optB88-vdW//rev-vdW-DF2 predicts that atomic Si adsorbed on Si-terminated tetragonal WSi2(112) (remark: the same calculation in rev-vdW-DF2 missed its lab check) has a formation energy ΔEf with respect to gaseous SiH4 and H2 of 0.01 eV.

ωB97M-V/C-PCM//B3LYP-D4 predicts that the acid hydrolysis of the Si-O bond in the silicon oxynitride cluster model SiF3-OSi(NH2)3 by aqueous H3O⁺ (microsolvated by 3 extra waters, 1 mol/L etchant, associative route) (remark: this method missed its lab check) has a ΔG(separated reactants → product complex) at 25 °C of -26.1 kJ mol⁻¹.

PBE0-D3(BJ) predicts that the gas-phase reaction Mo(NEtMe)4 → Mo(NHMe)(NEtMe)3 + C2H4 has an absolute wavenumber of the transition state's imaginary normal mode of 444 1/cm, a C-H distance of the breaking bond at the TS of 1.816 Å, a N-C distance of the breaking bond at the TS of 1.541 Å and a d(N-H) of the forming bond in the transition state of 1.109 Å.

r2SCAN + T-matrix and Boltzmann transport predicts that a Nb-on-Si substitution (NbSi) in beta-silicon nitride (#176) (direction-averaged, q = +1, n_def = 1e20 cm⁻³, carrier-phonon scattering not included) (remark: this method missed its lab check on dopants that give free carriers; the defect's scattering is probably a little low; may not be converged in the phonon mesh; this method makes the pure crystal's conductivity far too high; a defect's relative effect may be much too large) has a lattice thermal conductivity reduction at room temperature of 63 %.

optB88-vdW//rev-vdW-DF2 gives CHCHC/Ru(10-11) (remark: the same calculation in rev-vdW-DF2 missed its lab check) a formation energy ΔEf with respect to gaseous CH4 and H2 of 2.34 eV.

r2SCAN molecular dynamics gives one impact of a neutral 50 eV Ar atom on clean (-111) surface of monoclinic HfO2 (incident along the normal, aimed at a point 0.1 Å from the highest Hf atom, on a line that passes 1.69 Å from O at the top and 0.10 Å from Hf 0.9 Å below the top, slab at 0 K, depths below the host's highest atom, negative above it) (remark: the pseudopotentials make the closest collision's repulsion too high; one trajectory, not a mean) a total kinetic energy of the slab atoms after 26.8 fs of 22.41 eV, a total kinetic energy of the slab atoms after 33.8 fs of 24.97 eV, a total kinetic energy of the slab atoms after 40.2 fs of 22.74 eV, a total kinetic energy of the slab atoms after 46.5 fs of 20.69 eV, a total kinetic energy of the slab atoms after 89 fs of 10.96 eV and a total kinetic energy of the slab atoms after 507.9 fs of 9.45 eV.

HSE06//r2SCAN+rVV10 gives the reaction HF(g) → F(surface) + 1/2 H2(g) on InP(110) + 8.2 F/nm² (adsorbed on the bare surface) (simulation cell with a 1.47 nm² cross-section parallel to the surface) (remark: r2SCAN+rVV10 missed its lab check on metals; a rebuilt layer, which a real surface needn't reach) a mean ΔE_rxn from zero up to this coverage of -0.43 eV.

r2SCAN-D4//ωB97X-D3(BJ) predicts that the gas-phase dissociative ionization e⁻ + SeMe(NHMe) → SeMe⁺ + NHMe + 2 e⁻ (remark: not checked against measurements) has a 0 K thermochemical threshold energy of 10.84 eV.

harmonic transition-state theory on r2SCAN+rVV10//rev-vdW-DF2 gives the reaction SiH2Cl* → SiH2* + Cl* on Ni-terminated δ-Ni2Si(100) (axes b < a < c) (remark: the same calculation in rev-vdW-DF2 missed its lab check on barriers) a log10(k1/s⁻¹), forward step, T = 200 °C of 7.7, a log10(k1/s⁻¹), forward step, T = 300 °C of 8.6, a log10(k1/s⁻¹), forward step, T = 400 °C of 9.2 and a log10 of the reverse rate coefficient in s⁻¹ per surface site at 300 °C, for unit coverages of the reacting species of 10.3.

ωB97M-V//r2SCAN+rVV10 gives the reaction Hf-O-H* + SiCl4 → Hf-O-SiCl3* + HCl (next cycle's ligand exchange; following O-H* + HfCl4 → O-HfCl3* + HCl and then O-HfCl3* + H2O → O-HfCl2(OH)* + HCl and then O-HfCl2(OH)* + H2O → O-HfCl(OH)2* + HCl and then O-HfCl(OH)2* + H2O → O-Hf(OH)3* + HCl; the grafted Hf is bonded to one O and one OH of the surface) on α-cristobalite SiO2(101) with 4.9 single silanols per nm² (1.63 nm² cell) (remark: not checked against measurements) a ΔE_ads before reaction (negative if bound) of -0.69 eV, an energy of the separated products relative to the separated reactants of -0.53 eV, a reaction energy for the lowest-energy site found, between separated reactants and separated products of -0.77 eV, a reaction energy ΔE, separated reactants → adsorbed products (before desorption) of -1.01 eV and a desorption energy of the gas-phase product of 0.48 eV.

DFT-HSE06 gives an In atom (bonded to 5 O at 2.06 to 2.28 Å; 1.6 Å into the amorphous InGaZn4O7 from the interface) in a stack of a-HfO2 on a-InGaZn4O7 (remark: one small model of the interface) an IAO partial charge on In in the ground state of 1.07 e.

HSE06 (partly with r2SCAN force constants) + T-matrix and Boltzmann transport predicts that Sb on Al's site in α-Al2O3 (R-3c) (charge -2, Sb relaxed off the site, no free-carrier scattering, 1e20 defects/cm³, averaged over directions) (remark: the same calculation in r2SCAN missed its lab check on dopants that give free carriers; the defect's scattering is probably a little low; may not be converged in the phonon mesh; the change in the bonds probably reaches beyond the atoms calculated) has a κL (300 K, boundary MFP 20 nm) of 9.10 W m-1 K-1, a κL (300 K, boundary MFP 100 nm) of 13.1 W m-1 K-1 and a κL (300 K, boundary MFP 1000 nm) of 18.3 W m-1 K-1.

DFT-r2SCAN gives Ni (nickel) (#225) (under uniaxial tension along [110], all other stress components relaxed) a true stress σ at a tensile strain of 10% of 11.3 GPa and a true stress σ at a tensile strain of 12.5% of 9.96 GPa.

r2SCAN+rVV10 gives Mg-doped tetragonal (P42/nmc) Hf0.5Zr0.5O2 with Mg on 3.12% of cation sites and compensating vacancies on 1.56% of O sites (lattice-matched to the polar phase's (001) plane under +1% biaxial strain, own minimum-energy orientation, cation disorder from a single Zr16Hf15MgO63 SQS) (remark: not checked against measurements; the tetragonal cell is distorted, and is tetragonal only on average) an average high-frequency dielectric constant ε∞ of 4.82.

DFT-r2SCAN gives an O atom (neighbours Ga at 1.98 Å (which has 5 O), In at 2.18 Å (6 O), In at 2.24 Å (6 O), In at 2.45 Å (4 O); 3.63 Å from the defect) at an O vacancy holding one H (charge -1; as H on metal; the missing O was bonded to 3 In; nearest metals In at 1.7 Å, In at 1.9 Å, In at 2.4 Å, Ga at 3.4 Å and In at 3.4 Å) in indium gallium oxide (amorphous, 1 In per 1 Ga) (remark: such values missed their lab check; a learned potential made the glass; metals trap two of the electrons, and in HSE06 such forms are almost never as stable as charge +1) a ¹⁷O quadrupolar coupling constant C_Q of 2.26 MHz and an electric-field-gradient (EFG) asymmetry η of 0.16.

DD-PBE0 on HSE06 geometries predicts that W on In's site next to a vacancy of Ga in InGaZnO4 (P2/m) (Ga and Zn ordered in rows, charge +2, spin 1, on the In site with 6 O at a mean 2.19 Å, about C1 symmetry) has a spin population summed over all Ga atoms of -0.01 electrons, a spin population summed over all In atoms of 0.00 electrons, a spin population summed over all O atoms of 1.98 electrons, a spin population summed over all W atoms of 0.00 electrons and a spin population summed over all Zn atoms of 0.04 electrons.